Computed values

4H-silicon carbide, B–Mg defect pair (B_C–Mg_Si), Si_h–C_k site pair, total magnetization 1 μ_B (q = 0) and 0 μ_B (q = -1) | DD-r2SCAN (remark: one charge is never the lowest (negative U); such values missed their lab check) | emission FWHM at 0 K for electron capture in charge state 0 0.41 eV | emission linewidth at 0 K for hole capture by the -1 charge state 0.31 eV
monoclinic HfO2 (P21/c), Si on Hf's site next to Si on Hf's site, net spin 0 μB at charge 0 and 1 μB at charge -1 | r2SCAN (remark: one charge is never the lowest (negative U); one vibration describes it poorly; the host also self-traps holes; such values missed their lab check) | emission linewidth at 0 K for hole capture by the -1 charge state 0.45 eV
diamond cubic silicon (Fd-3m), Au–Se defect pair (Au_Si–Se_Si), net spin moment: 2 μB for charge +1, 1 μB for charge 0 | r2SCAN (remark: the spin is unsure; such values missed their lab check) | emission linewidth at 0 K for hole capture by the 0 charge state 0.11 eV
wurtzite GaN (P63mc), Cd on Ga's site next to Cd on Ga's site, net spin 1 μB at charge -1 and 0 μB at charge -2 | DD-r2SCAN (remark: the pair isn't bound at some charges; such values missed their lab check) | emission FWHM at 0 K for electron capture in charge state -1 0.38 eV | emission linewidth at 0 K for hole capture by the -2 charge state 0.34 eV